Simulation summary

ordered Ge2.5Si0.5N4 in No. 82, S substitutional on N (next to 3 Ge), 1 in 16 by PBEsol => cell parameter a 6.929 Å, lattice constant c 6.727 Å, mean dopant–neighbour distance over the 3 closest atoms 2.259 Å, volumetric strain based on volume per atom 4.838 %
TaMoS2Se2 in No. 187, Fe substitutional on Ta, 1 in 4 by r²SCAN+rVV10 (remark: doubtful: it includes the strain energy of another functional's geometry) => energy of substitution 2.53 eV
lead sulfide (PbS) in No. 186, (10-10) facet, 7.1 Å film by PBE => surface formation energy 0.23 J/m2
ordered Sc0.5In0.5N in No. 123 by r2SCAN => bulk modulus B 199 GPa